Task: estimate the GGA-PBEsol result for the Ti3CuO(130) surface (Cmcm, #63).
Answer: surface energy 1.91 J/m2

Q: What does r²SCAN give for WZn7Ge8As12P4 (P1)?
A: The volume is 22.0 Å³/atom.

Task: estimate the the study of a defect (r2SCAN, against HSE06's band edges) result for a Ni interstitial defect in triclinic tungsten trioxide (P-1, #2).
Answer: defect's formation energy in mid-gap, under the growth that favours it -1.29 eV and interstitial's formation energy in mid-gap, from its element -1.69 eV

Q: What does r²SCAN give for LaIn5 (Immm, #71)?
A: The calculated band gap is 0.00 eV.

Task: estimate the r2SCAN+rVV10 result for the (010) surface of β-Ga2Se3 (Cc) (atoms: as cut).
Answer: semilocal ionisation energy 5.49 eV and semilocal electron affinity 4.05 eV

Q: What does r²SCAN give for an isolated Ge solute atom in Hf5Al2C3 (R-3m, #166)?
A: The heat of solution of Ge on C's site is 1.59 eV, the heat of solution of Ge on C's site at saturation is 3.02 eV and the change of volume by one atom of Ge on C's site is 14.2 Å³.

Q: What does r²SCAN give for Sm2RhGe3 (P63/mmc, #194)?
A: The shear modulus is 62 GPa and the Young's modulus is 154 GPa.

Q: What does r²SCAN give for a B interstitial defect in ordered Hf0.5Zr0.5O2 (P21/c, #14)?
A: The binding energy of one added B atom is -4.73 eV, the volume that one added B atom takes up is 6.0 Å³ and the change of the cell's net moment with one B atom added is 1 μB.